crystal  case  theory  remark  result
bare Cu(111)  reaction Ru(EtCp)2 → C14H17Ru* + H* (by C-H scission; Ru(EtCp)2 = bis(ethylcyclopentadienyl)ruthenium) at a full inhibitor layer of 3-hexyne (bound by hexyne → C6H9* + ½ H2; 2.7 per nm²), less one molecule per cell,, 1.48 nm² cell  r2SCAN+rVV10  the inhibitors move aside, over an unknown barrier  reacting C-H distance at the transition state 1.73 angstrom; reacting H-Cu distance at the transition state 1.70 angstrom; reacting C-Cu distance at the transition state 2.03 angstrom
bare TiN(100)  reaction Ru(EtCp)2 → C14H17Ru* + H* (by C-H scission, on the surface's metal atoms; Ru(EtCp)2 = bis(ethylcyclopentadienyl)ruthenium) at a full inhibitor layer of butanal (bound by butanal → C4H7O* + ½ H2; 5.6 per nm²), 1.78 nm² cell  r2SCAN+rVV10  an unconfirmed saddle  reacting C-H distance at the transition state 1.79 angstrom; reacting H-Ti distance at the transition state 2.18 angstrom; reacting C-Ti distance at the transition state 2.20 angstrom
bare Ru(0001)  reaction Ta(NMe2)5 → C10H29N5Ta* + H* (by C-H scission; Ta(NMe2)5 = pentakis(dimethylamido)tantalum) at a full inhibitor layer of bis(dimethylamino)dimethylsilane (bound by SiMe2(NMe2)2 → SiC6H17N2* + ½ H2; 1.9 per nm²), 1.57 nm² cell  r2SCAN+rVV10  an unconfirmed saddle; the inhibitors move aside, over an unknown barrier  reacting C-H distance at the transition state 1.88 angstrom; reacting H-Ru distance at the transition state 3.22 angstrom; reacting C-Ru distance at the transition state 3.71 angstrom
pristine W(110)  reaction Ta(NtBu)(NMe2)3 → C10H26N4Ta* + H* (by C-H scission; Ta(NtBu)(NMe2)3 = (tert-butylimido)tris(dimethylamido)tantalum) at a full inhibitor layer of butanethiol (bound by BuSH → C4H9* + S* + ½ H2; 2.7 per nm²), cell footprint 1.48 nm²  r2SCAN+rVV10  -  reacting C-H distance at the transition state 1.53 angstrom; reacting H-W distance at the transition state 2.16 angstrom; reacting C-W distance at the transition state 3.48 angstrom
bare C54-TiSi2(001)  reaction Hf(NMe2)4 → C8H23HfN4* + H* (by C-H scission; Hf(NMe2)4 = tetrakis(dimethylamido)hafnium) at a full inhibitor layer of trimethoxy(propyl)silane (bound by Si(nPr)(OMe)3 → SiC5H13O2* + CH3O*; 1.3 per nm²), 1.57 nm² cell  r2SCAN+rVV10  an unconfirmed saddle; the slab has a lower form  reacting C-H distance at the transition state 1.75 angstrom; reacting H-Ti distance at the transition state 1.84 angstrom; reacting C-Si distance at the transition state 3.50 angstrom
pristine Co(0001)  reaction Ru(tmm)(CO)3 → C7H5O3Ru* + H* (by C-H scission; Ru(tmm)(CO)3 = tricarbonyl(trimethylenemethane)ruthenium) at a full inhibitor layer of ethanol (bound by EtOH → C2H5O* + ½ H2; 5.4 per nm²), less one molecule per cell,, cell footprint 1.47 nm²  r2SCAN+rVV10  the inhibitors move aside, over an unknown barrier; the reference layer relaxed to a lower form  reacting C-H distance at the transition state 1.72 angstrom; reacting H-Co distance at the transition state 1.52 angstrom; reacting C-Co distance at the transition state 2.10 angstrom
pristine Mo(110)  reaction Ru(EtCp)2 → C14H17Ru* + H* (by C-H scission; Ru(EtCp)2 = bis(ethylcyclopentadienyl)ruthenium) at a full inhibitor layer of aniline (bound by aniline → C6H6N* + ½ H2; 2.6 per nm²), cell footprint 1.54 nm²  r2SCAN+rVV10  an unconfirmed saddle  reacting C-H distance at the transition state 1.94 angstrom; reacting H-Mo distance at the transition state 3.39 angstrom; reacting C-Mo distance at the transition state 3.89 angstrom